An O atom (bonded to 3 Ga; 2.64 Å from the defect) at an O vacancy holding one H (charge -1; as H on metal; the missing O was bonded to 3 Ga; nearest metals Ga at 1.5 Å, Ga at 1.7 Å, Ga at 2.0 Å, Ga at 3.1 Å and Ga at 3.3 Å) in Ga2O3 in the amorphous phase was studied in r²SCAN (remark: not checked against measurements; a learned potential made the glass; metals trap two of the electrons; without the cell's charged background, about 0.2 eV higher per unit of positive charge; with the core hole its sign may differ), where its initial-state O 1s binding-energy shift (relative to its element's mean in the defect-free film) equals -0.49 eV and its initial-state O 1s binding-energy shift (relative to the same atom without the defect) equals -0.04 eV.

An O atom (bonded to 2 In and 2 Ga; 2.73 Å from the defect) at an O vacancy holding one H (charge -1; as H on metal; the missing O was bonded to 3 Ga; nearest metals Ga at 1.7 Å, Ga at 2.0 Å, Ga at 2.2 Å, Ga at 3.0 Å and Zn at 3.3 Å) in amorphous InGaZnO4 (cooled at 3 K/ps) was studied in r²SCAN (remark: such values missed their lab check; a learned potential made the glass; metals trap two of the electrons, and in HSE06 such forms are almost never as stable as charge +1), where its quadrupole coupling C_Q of ¹⁷O equals 4.37 MHz and its field-gradient asymmetry η equals 0.29.

The band of the bend of CH bonded to two C and Hf (mixed with the C-C stretch of CH bonded to two C and Hf; the 3rd highest in wavenumber of 6 such; 2 modes per cell) at the reacting site before the step O-H* + (O)2Hf(C5H5)(NMe2)* → (O)3Hf(C5H5)* + HNMe2 (earlier: HfCp(NMe2)3 binds at O-H and loses NMe2 as HNMe2, then the grafted group loses NMe2 as HNMe2 to another O-H) on amorphous SiO2 with 4.1 OH per nm² (1.5 nm² cell) was studied in r²SCAN+rVV10 (remark: such values missed their lab check in r2SCAN+rVV10; one small patch, and a learned potential made the glass), where its harmonic wavenumber (intensity-weighted mean) equals 1082 cm-1.

Within DD-r²SCAN, the (W_Hf–Mg_Hf) defect complex in monoclinic HfO2 in P21/c, #14 (lowest-energy configuration for each charge state) (remark: not checked against measurements) is found to have a relaxation volume (charge -1, Fermi level at the valence band top) of -3.3 Å³ and a relaxation volume (charge -1, Fermi level at the conduction band bottom) of -4.6 Å³.

Within transition-state theory on rev-vdW-DF2, a single Au adatom on monolayer h-BN (remark: the same calculation in r2SCAN+rVV10 missed its lab check on barriers; the prefactor is assumed, and may be tenfold off; only a scale, as the barrier is under 3 kT) is found to have a rate per path of hopping in the easiest direction (25 °C) of 1e+12 s⁻¹, a rate per path of hopping in the easiest direction (100 °C) of 1.9e+12 s⁻¹, a rate per path of hopping in the easiest direction (250 °C) of 3.9e+12 s⁻¹ and a rate per path of hopping in the easiest direction (400 °C) of 6.3e+12 s⁻¹.

Within r²SCAN, Ge-for-Cu substitution at the Σ5 (310)[001] STGB of θ-CuAl2 (one impurity atom per 0.91 nm²) (remark: not checked against measurements) is found to have a Rice-Wang change in the work of separation per solute atom (negative if embrittling) (solute at its most stable site on either fracture surface) of -1.36 eV, a change in the work of separation per area (solute at its most stable site on either fracture surface) of -0.24 J/m² and a free-surface segregation energy from a substitutional site in bulk CuAl2 (negative if bound) (solute at its most stable site on either fracture surface) of -1.47 eV.

Within r²SCAN+rVV10//rev-vdW-DF2, the reaction SiHI2* → SiI2* + H* on Ru/Si-terminated CsCl-type RuSi(110) precovered with 14.4 F per nm² (0.97 nm² cell) (remark: the same calculation in rev-vdW-DF2 missed its lab check on clean surfaces' barriers; the surface itself rearranges; the layer rearranges into a lower form than its reference; an adsorbed state may be short-lived; the layer has a lower arrangement that the search missed; the search may have missed a lower arrangement of the layer; may include a further rebuilding of the surface; the layer is metastable; only an estimate, as no saddle converged) is found to have a reverse activation barrier from the separately adsorbed products of 1.34 eV.

Within rev-vdW-DF2, the HfSi(210) surface reaction CH3CH2CHC* → CH3CHCHC* + H* (Si-terminated slab, cell edges b < c < a) (remark: not checked against measurements) is found to have a reaction energy (each species adsorbed separately) of 0.01 eV.

Within HSE, the (Y_Zr–Nb_Zr) defect complex in monoclinic ZrO2 in P21/c, #14 (charge +1, spin 1/2, about C1 symmetry, nucleus: Y with 7 O at 2.18 to 2.36 Å, part of the defect, 2.36 Å from the atom with the most spin) (remark: the isotropic part lacks core polarization) is found to have an isotropic ⁸⁹Y hyperfine coupling a of 3.33 MHz and an axial ⁸⁹Y hyperfine coupling b (A∥ = a + 2b) of 0.13 MHz.

The (S_N–S_N) defect complex in wurtzite AlN in P63mc, #186 (charge -1, spin 1/2, about Cs symmetry, nucleus: Al with 3 N at 1.89 to 1.90 Å and 1 S at 2.25 Å, with the most spin) was studied in DD-PBE0 on HSE06 geometries (remark: the isotropic part lacks core polarization), where its isotropic ²⁷Al hyperfine coupling a equals 295 MHz and its axial ²⁷Al hyperfine coupling b (A∥ = a + 2b) equals 30.7 MHz.

Within RPBE, NiSi in Pnma (MnP-type structure, axes b < a < c, in uniaxial strain normal to (010), lateral lattice held) (remark: not well converged with the k-mesh, so an early peak may not be real; past the first instability in r2SCAN) is found to have a true tensile stress (at 15% tensile strain) of 22.8 GPa, a true tensile stress (at 18% tensile strain) of 25.2 GPa, a true tensile stress (at 21% tensile strain) of 26.9 GPa, a true tensile stress (at 24% tensile strain) of 28.3 GPa, a true tensile stress (at 27% tensile strain) of 29.4 GPa and a true tensile stress (at 30% tensile strain) of 30.2 GPa.

Vacancy-mediated F diffusion on the O sublattice in C-type Sc2O3 (path: the lowest for long-range travel, charge +1) was studied in r²SCAN (remark: a rival form or path lies close; not checked against measurements), where its migration barrier at a hydrostatic volume change of -1.5% equals 2.145 eV, its migration barrier at a hydrostatic volume change of +1.5% equals 2.067 eV, its migration barrier at -2% biaxial strain in the (001) plane in the most favourable orientation equals 1.957 eV, its migration barrier at +2% biaxial strain in the (001) plane in the most favourable orientation equals 1.900 eV, its migration barrier at -1% strain under uniaxial stress along [110] in the most favourable orientation equals 2.075 eV and its migration barrier at +1% strain under uniaxial stress along [110] in the most favourable orientation equals 2.069 eV.

Within r²SCAN, Os_W in WSi2 in I4/mmm, #139 (element-rich limits at μ_i = μ_i(pure element) or where a vacancy formation energy reaches zero, other compounds neglected) (remark: not checked against measurements; may not be converged with the cell's size) is found to have a solution energy (W-rich, Os from bulk Os) of 0.74 eV and a solution energy (Si-rich, Os from bulk Os) of -0.20 eV.

Within HISS, an As dangling bond (backed by two Ga and one As) with S in place of the As near the interface of Al2O3 on As-terminated GaAs(001) (1.2 Å into the GaAs from interface 2, the lower As-terminated (001) face of GaAs against Al2O3) (remark: one site in one model; not checked against measurements) is found to have a passivation reaction energy (negative if exothermic) exchanging atoms with orthorhombic S8 and grey As (Fermi level at mid-gap of GaAs) of -0.17 eV.

Within HSE, the (Va_Ge–Hf_Ge) defect complex in alpha-quartz GeO2 (lowest-energy configuration for each charge state) (remark: not checked against measurements) is found to have a relaxation volume (charge 0) of -20.0 Å³, a slope of the formation energy with tensile biaxial strain in the (001) plane (charge 0) of 146 meV/%, a slope of the formation energy with tensile strain under uniaxial stress along [100] (charge 0, minimum over orientations) of -19 meV/% and a slope of the formation energy with tensile strain under uniaxial stress along [100] (charge 0, maximum over orientations) of 137 meV/%.

B_P in zincblende InP (neutral defect with 2 unpaired electrons, concentration 1 × 10²⁰ cm⁻³) was studied in PBEsol (partly with r²SCAN force constants) + T-matrix and Boltzmann transport (remark: the same calculation in r2SCAN missed its lab check; leaves out scattering by the defect's spin or reorientation; rough, as its electronic state depends on the k-points; sensitive to a small gap between the defect's levels), where its mean phonon-defect scattering rate from the force-constant change alone (0.5 THz) equals 0.14 ns⁻¹, its mean phonon-defect scattering rate from the force-constant change alone (1 THz) equals 6.5 ns⁻¹, its mean phonon-defect scattering rate from the force-constant change alone (1.5 THz) equals 61 ns⁻¹, its mean phonon-defect scattering rate from the force-constant change alone (2 THz) equals 72 ns⁻¹ and its mean phonon-defect scattering rate from the force-constant change alone (3 THz) equals 6.0 ns⁻¹.

Mg_Ru in Ru2Al3 in I4/mmm, #139 was studied in RPBE on r²SCAN geometries (remark: not checked against measurements), where its solution energy (against bulk Mg and bulk Ru) equals 1.94 eV.

Within r²SCAN with semicore states, an O atom (bonded to 2 Ga and 1 Zn at 1.85 to 1.98 Å) in amorphous oxide of Ga and Zn in the atomic ratio 1:1 (non-defective cell, melt-quench realization 8) (remark: such values missed their lab check; a learned potential made the glass) is found to have a quadrupole coupling C_Q of ¹⁷O of 3.86 MHz.

Within rev-vdW-DF2, the reaction CH3OH* → CH3O* + H* on Al-terminated Ni2Al3(10-11) (remark: this method missed its lab check) is found to have an activation barrier from the adsorbed reactant of 0.27 eV and an energy of the transition state relative to the gas-phase reactant of -0.67 eV.

Within r²SCAN, Pd_i in amorphous Ir45Ta55 (initially placed in the largest voids and relaxed, averaged over sites) (remark: a learned potential made the glass) is found to have a Bader charge of Pd (at rest) of -0.83 e, a Bader volume of Pd (at rest) of 16.8 Å³, a magnetic moment of Pd (at rest) of 0 μB and a distance from Pd to its nearest atom (at rest) of 2.56 Å.

The reaction Si2Cl6(g) + H* → SiCl3* + SiHCl3(g) (exchange with a surface group; the two bonds swap partners) at a surface Ge atom on hydrogen-passivated germanium (111) surface (slab model with a 1.25 nm² lateral cell) was studied in RPBE//r²SCAN+rVV10 (remark: not checked against measurements), where its adsorption energy before reaction (negative if bound) equals 0.21 eV, its reaction energy (from the separated reactants to the separated products) equals -0.11 eV, its reaction energy (from the separated reactants to the adsorbed products, before desorption) equals 0.12 eV and its desorption energy of the gaseous product equals -0.23 eV.

Within RPBE//rev-vdW-DF2, the reaction MoO2Br2* → MoO2Br* + Br* on Si-terminated tetragonal MoSi2(112) precovered with 4.0 N(CH3)2 per nm² (slab area 1.24 × 10⁻¹⁴ cm² per cell) (remark: the saddle has no imaginary mode on a rigid slab; the surface itself rearranges; any barrier to entering the layer is left out) is found to have an energy of the transition state relative to the gas-phase reactant of 0.47 eV.

F on O's site next to N on O's site in Si2N2O in Cmc21 (charge +1, spin 1/2, about Cs symmetry, nucleus: N with 2 Si at 1.70 Å, part of the defect and with the most spin) was studied in HSE, where its isotropic ¹⁴N hyperfine coupling a equals 26.2 MHz, its axial ¹⁴N hyperfine coupling b (A∥ = a + 2b) equals 38.2 MHz, its quadrupole coupling eQVzz/h of ¹⁴N equals 5.45 MHz, its field-gradient asymmetry η equals 0.49, its net spin on the atom (in its Voronoi cell) equals 0.831 electrons and its net s spin on the atom (in its PAW sphere) equals 0.020 electrons.

Within optB86b-vdW on r²SCAN geometries, In diffusion by exchange with a vacancy in PtAl2 in Fm-3m, #225 (substitutional on the Al site, paired with V_Al) (remark: not checked against measurements) is found to have a solute-vacancy binding energy (positive if they attract) of 0.19 eV.

Within TASK, interstitial In near the a-HfO2/a-In3GaZn2O8 interface (depth 0.7 Å in amorphous In3GaZn2O8 measured from interface 1, 5 O bonds in the +3 charge state, 1 Hf + 3 O + 1 Zn bonds in the +1 charge state) (remark: one site in one model; a metastable level in HSE06; the glass itself may hold the carrier; the same calculation in HSE06 missed its lab check) is found to have a transition level above valence band of amorphous In3GaZn2O8 (+3/+2) of 1.94 eV and a transition level above valence band of amorphous In3GaZn2O8 (+2/+1) of 1.18 eV.

Within r²SCAN-D4//ωB97X-D3(BJ), the protonolysis reaction Si(CH3)2(OH)2(g) + H2O(g) → Si(CH3)(OH)3(g) + CH4(g) (remark: the same calculation in ωB97M-V missed its lab check on activation energies) is found to have an activation enthalpy at 298 K (from separated reactants, singlet path) of 145.8 kJ/mol.

wurtzite GaN with 16.7% Li and 16.7% Ta on the cation sublattice (zero stress, single Ga32Li8Ta8N48 SQS, monodomain state) was studied in r²SCAN+rVV10 (remark: functionals disagree widely), where its clamped-ion piezoelectric constant e33 equals -0.74 C/m² and its internal-strain part of the piezoelectric constant e33 equals 1.87 C/m².

the reaction Ru(dmpd)2* → Ru(CH3C(CH)CHC(CH2)CH3)(dmpd)* + H* on Ru(10-15) precovered with 11.8 H per nm² (1.69 nm² cell, dmpd: 2,4-dimethylpentadienyl) was studied in rev-vdW-DF2 (remark: this method missed its lab check on clean surfaces' barriers), where its energy of the transition state relative to the gas-phase reactant equals -2.32 eV.

Within GGA-PBEsol, the band of the antisymmetric Si-H stretch of SiH2 bonded to two Si (one mode per cell) at the reacting site after the step Si2H6(g) → Si2H5* + H* (at the two atoms of one dimer (bare Si and bare Si)) on 2×1 reconstruction of clean Si0.5Ge0.5(001) (computational cell 2.5 nm² in area) (remark: the product may have lower forms) is found to have a harmonic wavenumber of 2131 cm-1.

Within HSE06 on r²SCAN+rVV10 geometries, wurtzite BeO with Mg on 25% of the cation sites (stress-free, one quasi-random Be36Mg12O48 cell, uniform polarization reversal through the layered hexagonal structure) (remark: not checked against measurements) is found to have a switching barrier of 228.8 meV per formula unit.

Within PW6B95-D3(BJ)//ωB97X-D3(BJ), the gas-phase protolysis NbH3Cp2 + N2H4 → NbH3(NH2NH)Cp + CpH (remark: the same calculation in ωB97M-V missed its lab check on transition metals' reaction enthalpies) is found to have a reaction enthalpy at 298 K of 119.7 kJ/mol.

The (Y_Hf–W_Hf) defect complex in ordered Hf0.5Zr0.5O2 in Pc, #7 (polar orthorhombic phase, Hf and Zr in alternate (001) planes, charge 0, spin 1/2, about C1 symmetry, nucleus: O with 1 W at 2.00 Å, 2 Zr at 2.15 to 2.27 Å and 1 Hf at 2.36 Å, 2.0 Å from the atom with the most spin) was studied in DD-PBE0 on HSE06 geometries, where its isotropic ¹⁷O hyperfine coupling a equals 1.72 MHz, its axial ¹⁷O hyperfine coupling b (A∥ = a + 2b) equals -4.21 MHz, its quadrupole coupling eQVzz/h of ¹⁷O equals -2.68 MHz and its net spin on the atom (in its Voronoi cell) equals 0.028 electrons.